We ran DFT (PBE) on Li2MnTa3O8 (space group No. 160) (+2% [0001] uniaxial strain) and found that its density of states N(E) averaged over approximately E_F ± 0.4 eV is 0.287 states/eV per atom, its spin polarization near E_F is 5.29 %, its largest on-site spin moment is 4.435 μB, its strain energy E_s is 1.691 meV/atom and its uniaxial stress (tension positive) is 2.284 GPa.